Within r2SCAN, Ac3AuO6 (P2/m, #10) is found to have a single-crystal elastic constant C44 of 29.6 GPa, a single-crystal elastic constant C55 of 61.7 GPa, a single-crystal elastic constant C66 of 51.0 GPa, a single-crystal elastic constant C15 of -8.9 GPa, a single-crystal elastic constant C25 of -8.7 GPa and a single-crystal elastic constant C35 of -26.7 GPa.

C2H9N4NaO3S (P-1, #2) was studied in r2SCAN+rVV10, where its bulk modulus equals 22 GPa.

Within r2SCAN+rVV10, C16H20O2P2 (P2_1/c, #14) is found to have a mean Bader basin volume V_Bader of C of 9.9 Å^3, a mean Bader basin volume V_Bader of H of 6.7 Å^3, a mean Bader basin volume V_Bader of P of 25.2 Å^3 and a mean Bader basin volume V_Bader of O of 13.5 Å^3.

ScZr2Ga9 (P4/mmm) was studied in r2SCAN, where its EFG tensor eigenvalue Vzz for Sc equals 0.54 ×10²¹ V/m², its Sc-site field-gradient asymmetry parameter equals 0.00, its magnitude of e²qQ/h at the Sc site equals 2.85 MHz, its position of the highest-frequency peak in the scandium NQR spectrum equals 0.610 MHz, its EFG tensor eigenvalue Vzz for Zr equals -0.22 ×10²¹ V/m² and its Zr-site field-gradient asymmetry parameter equals 0.00.

Within r2SCAN, MgAl2O4 (P3m1) is found to have an effective hole mass parallel to the ab plane of 4.7 mₑ.

Within r2SCAN, ordered Ga0.7Al0.3 (P-1, #2) is found to have an unscreened Drude ħω_p of 7.76 eV, a lowest unscreened intraband plasma energy over electric-field directions of 7.52 eV, a lowest volume plasmon energy Ep of 14.20 eV, a LSPR quality factor −ε′/ε″ (λ = 633 nm) of 1.5, a solar absorptivity of the opaque material of 13 % and a visible transmittance T_vis at a film thickness of 10 nm of 7 %.

Within r2SCAN + SOC, KNaIn2Br4 (P2/m) is found to have a spin-orbit-induced spin splitting in the valence band of 0.00 meV, a valence-band spin-splitting coefficient α of 0.00 eV Å, a conduction-band spin splitting of 0.00 meV and a SOC-induced spin-splitting parameter α (conduction band) of 0.00 eV Å.

Ba2GaSbS5 (Cmc2_1, #36) was studied in r2SCAN+rVV10, where its centre of gravity of the occupied Sb 5s states with respect to the top of the valence band equals -7.78 eV, its Sb 5p electron count per atom (filled states) equals 2.3, its S 3p electron count per atom (filled states) equals 5.0 and its centre of gravity of the occupied S 3p states with respect to the top of the valence band equals -2.24 eV.